## Al₂IrRu₃Ti₂ in No. 123, point defect Mo_Ru (next to 4 Al and 4 Ti), site fraction 1/12
r²SCAN+rVV10 results
near-Fermi-level density of states (DOS, window half-width ≈ 0.4 eV): 0.447 states/eV per atom

## NiTi₃ in No. 63
DFT-LDA results
remark: doubtful: it includes the strain energy of another functional's geometry
ΔEf: -0.15 eV/atom